First-principles data

crystal	symmetry	theory	electrons per atom (filled shells, K 3p)	band centre from the valence band top (filled shells, K 3p) [eV]	electrons per atom (filled shells, Zn 3d)	band centre from the valence band top (filled shells, Zn 3d) [eV]	electrons per atom (filled shells, Zr 4d)	band centre from the valence band top (filled shells, Zr 4d) [eV]
monoclinic K2ZnZr2F12·6H2O	P2_1/c	r2SCAN	6.0	-10.17	10	-3.05	1.5	-3.71